DFT results

compound	space group	lab value	method	result
Cu5Ag	#123	-	r2SCAN meta-GGA	mass per unit volume 9.46 g/cm3; decomposition energy ΔE_d (compound minus competing phases) 61 meV per atom; cohesive energy (E_coh) 3.66 eV atom⁻¹; density of states at the Fermi level 0.29 per eV per atom
Hf4N3	#166	-	DFT (PBEsol)	mass per unit volume 13.79 g/cm3; decomposition energy ΔE_d (compound minus competing phases) -2 meV per atom; density of states at the Fermi level 0.39 per eV per atom
Al2Se2S	#44	-	r2SCAN meta-GGA	mass per unit volume 3.32 g/cm3; decomposition energy ΔE_d (compound minus competing phases) 9 meV per atom; cohesive energy (E_coh) 4.12 eV atom⁻¹
Fe8Rh	#139	-	r2SCAN meta-GGA	mass per unit volume 8.34 g/cm3; decomposition energy ΔE_d (compound minus competing phases) 1 meV per atom; cohesive energy (E_coh) 4.82 eV atom⁻¹; density of states at the Fermi level 0.67 per eV per atom
HfNiAg	#107	-	r2SCAN meta-GGA	mass per unit volume 11.82 g/cm3; decomposition energy ΔE_d (compound minus competing phases) 122 meV per atom; cohesive energy (E_coh) 4.84 eV atom⁻¹; density of states at the Fermi level 0.36 per eV per atom
Cu2SnTe2S	#44	-	r2SCAN meta-GGA	mass per unit volume 5.76 g/cm3; decomposition energy ΔE_d (compound minus competing phases) 42 meV per atom; cohesive energy (E_coh) 3.32 eV atom⁻¹; density of states at the Fermi level 0.17 per eV per atom
BaGa2As2	#14	BaGa2As2 (phase not stated): density = 5.53 g/cm³ (200 K, calculated from X-ray cell)	r²SCAN+rVV10	mass per unit volume 5.56 g/cm3; decomposition energy ΔE_d (compound minus competing phases) -30 meV per atom; cohesive energy (E_coh) 3.70 eV atom⁻¹
Fe2IrGa	#216	-	r2SCAN meta-GGA	mass per unit volume 11.97 g/cm3; decomposition energy ΔE_d (compound minus competing phases) 22 meV per atom; cohesive energy (E_coh) 5.08 eV atom⁻¹; density of states at the Fermi level 0.63 per eV per atom
Sc3TlN	#221	-	r2SCAN meta-GGA	mass per unit volume 6.65 g/cm3; decomposition energy ΔE_d (compound minus competing phases) -109 meV per atom; cohesive energy (E_coh) 4.99 eV atom⁻¹; density of states at the Fermi level 0.46 per eV per atom
TaZn2Al	#123	-	r2SCAN meta-GGA	mass per unit volume 9.43 g/cm3; decomposition energy ΔE_d (compound minus competing phases) 43 meV per atom; cohesive energy (E_coh) 3.83 eV atom⁻¹; density of states at the Fermi level 0.20 per eV per atom
Cu2MgGeSe4	I-42m	-	r²SCAN+rVV10	mass per unit volume 5.02 g/cm3; decomposition energy ΔE_d (compound minus competing phases) 23 meV per atom; cohesive energy (E_coh) 3.68 eV atom⁻¹
LiPd6Al	#225	-	r2SCAN meta-GGA	mass per unit volume 9.69 g/cm3; decomposition energy ΔE_d (compound minus competing phases) 38 meV per atom; cohesive energy (E_coh) 4.15 eV atom⁻¹; density of states at the Fermi level 0.89 per eV per atom
FeAu4	I4/m	-	r2SCAN meta-GGA	mass per unit volume 16.76 g/cm3; decomposition energy ΔE_d (compound minus competing phases) 56 meV per atom; cohesive energy (E_coh) 3.59 eV atom⁻¹; density of states at the Fermi level 0.42 per eV per atom
Zn2VO4	#91	Zn2VO4 (Fd-3m): density = 5200 kg/m³, or 5.2 g/cm³	r2SCAN meta-GGA	mass per unit volume 5.53 g/cm3; decomposition energy ΔE_d (compound minus competing phases) 23 meV per atom; cohesive energy (E_coh) 4.76 eV atom⁻¹
Mg2PbSiP4	#82	-	r2SCAN meta-GGA	mass per unit volume 3.60 g/cm3; decomposition energy ΔE_d (compound minus competing phases) 99 meV per atom; cohesive energy (E_coh) 3.43 eV atom⁻¹
ZrTe5	Cmcm	density = 6.079 g/cm³ (298 K, pycnometry)	r²SCAN+D4	mass per unit volume 5.87 g/cm3; decomposition energy ΔE_d (compound minus competing phases) -25 meV per atom; density of states at the Fermi level 0.02 per eV per atom
Pb(OH)Cl (lead hydroxychloride)	#62	density = 6.24 g/cm³ (laurionite, artificial crystals)	r2SCAN meta-GGA	mass per unit volume 6.12 g/cm3; decomposition energy ΔE_d (compound minus competing phases) -24 meV per atom; cohesive energy (E_coh) 3.61 eV atom⁻¹
geikielite (magnesium titanate)	#148	density = 3.84 g/cm³ (rhombohedral)	r²SCAN+rVV10	mass per unit volume 3.93 g/cm3; decomposition energy ΔE_d (compound minus competing phases) -28 meV per atom; cohesive energy (E_coh) 6.35 eV atom⁻¹
CuIn5S8 thiospinel	-	Cu0.5In2.5S4 (alloy, spinel, Fd-3m): density = 4.85 g/cm³ (X-ray density)	r²SCAN+rVV10	mass per unit volume 4.87 g/cm3; decomposition energy ΔE_d (compound minus competing phases) -15 meV per atom; cohesive energy (E_coh) 3.75 eV atom⁻¹
Ac3InS6	#36	-	r²SCAN+rVV10	mass per unit volume 5.63 g/cm3; decomposition energy ΔE_d (compound minus competing phases) 17 meV per atom; cohesive energy (E_coh) 5.38 eV atom⁻¹
LaRuAuGe2	P4/nmm	-	r2SCAN meta-GGA	mass per unit volume 9.74 g/cm3; decomposition energy ΔE_d (compound minus competing phases) 96 meV per atom; cohesive energy (E_coh) 4.89 eV atom⁻¹; density of states at the Fermi level 0.63 per eV per atom
CoOs3	I4/mmm	-	r2SCAN meta-GGA	mass per unit volume 18.90 g/cm3; decomposition energy ΔE_d (compound minus competing phases) 569 meV per atom; cohesive energy (E_coh) 6.70 eV atom⁻¹; density of states at the Fermi level 0.67 per eV per atom
Bi4Sb3Te	P-3m1	-	r²SCAN+rVV10	mass per unit volume 8.21 g/cm3; decomposition energy ΔE_d (compound minus competing phases) 7 meV per atom; cohesive energy (E_coh) 2.70 eV atom⁻¹; density of states at the Fermi level 0.14 per eV per atom
Sr5As2P6	#12	-	r²SCAN+rVV10	mass per unit volume 3.72 g/cm3; decomposition energy ΔE_d (compound minus competing phases) 67 meV per atom; cohesive energy (E_coh) 3.86 eV atom⁻¹